Simulation summary

Formula	Symmetry	Case	Theory	Average DOS within approximately ±0.2 eV of the Fermi level [states/eV per atom]	avg. in-plane stress (+ = tension) [GPa]
ordered W₀.₂₅Mo₀.₇₅N	C2/m, #12	+2.4% equibiaxial strain in (100)	DFT (r2SCAN)	0.396	14.19